Calculated properties

| Formula | Space group | Case | Functional | Remark | Result |
|---|---|---|---|---|---|
| N3 Ta1 V3 | C2/m, #12 | - | BEEF-vdW | doubtful: it includes the strain energy of another functional's geometry | energy of mixing from V4N3 and Ta4N3 in the I4/mmm structure 19.67 meV/atom |
| I2 O2 Sr2 Zn1 | - | substitutional S impurity at the O site in a sheet, site fraction 1/8 | PBEsol | - | ionization energy 5.03 eV |
| yttrium selenide fluoride | P4/nmm, #129 | (1 0 1) slab, thickness t = 10.1 Å | HSEsol | - | ionization energy 4.88 eV |
| Ag1 K2 Rb3 Sb2 | R3̄m, #166 | (101̄0) slab, thickness t = 8.7 Å | r2SCAN | - | calculated band gap 0.00 eV |
| Co1 Pd1 | - | (0001) film, ~8 Å thick ({111} of the parent cubic lattice), outermost Pd replaced by Pt | r2SCAN | - | calculated band gap 0.00 eV |
| Rb2Cd2OSe2 | C2/m | (010) surface, 10.6 Å film | HSE06 | - | calculated smallest direct gap 2.430 eV |
| Si3CGe2 | Cm | neutral Ge interstitial, 36-atom cell, from the pure elements | BEEF-vdW | doubtful: it includes the strain energy of another functional's geometry | formation energy 3.29 eV |
| Al2 Ga1 La1 Pd1 | Imm2, #44 | (0 1 0) slab, thickness t = 8.7 Å | r2SCAN | - | work function 3.93 eV |
| O8 Pd1 Pt2 Zn2 | C2, #5 | - | PBEsol | - | hole mass (harmonic mean over directions) 2.030 m_e; energy of mixing from Pd3Zn2O8 and Pt3Zn2O8 in the C2/m structure -2.604 meV/atom |
| Au2 Sn1 Sr1 Zn1 | I4̄m2, #119 | neutral Sn-on-Au antisite, 25-atom supercell, referenced to the pure elements | rev-vdW-DF2 | doubtful: it includes the strain energy of another functional's geometry | formation energy 0.40 eV |
| Au1 Ga2 Pt1 | - | (110) film, ~9 Å thick, indexed on the ordered crystal's axes | PBEsol | - | density of states within about 0.2 eV of the Fermi level 0.343 states/eV per atom |
| Mn1 Ni1 P1 | P4/nmm, #129 | - | r2SCAN | - | lattice constant a 3.577 Å; lattice constant c 5.854 Å; density 6.413 g/cm³; mean distance to the nearest neighbour 2.339 Å; shortest distance between two atoms 2.306 Å |
| Pd3Tl2S2 | R-3m | - | MVS | - | density of states within about 0.4 eV of the Fermi level 0.489 states/eV per atom |
| C1 Ge5 Si2 | Cmm2, #35 | - | HSE03 | doubtful | density of states within about 0.4 eV of the Fermi level 0.044 states/eV per atom |
| Ga2 La1 Ni4 Y1 | P6̄m2, #187 | substitutional Zn impurity at the Ni site (next to 3 Ga, 1 La, 3 Ni and 3 Y), site fraction 1/16 | PBEsol | - | substitution energy 0.28 eV |
| Mg2MnAu9 | P4/mmm | neutral Au vacancy (site 4 of 4), 24-atom cell | PBEsol | - | mean outward shift of the defect site's first shell of neighbours -0.043 Å; largest shift of a host atom 0.100 Å |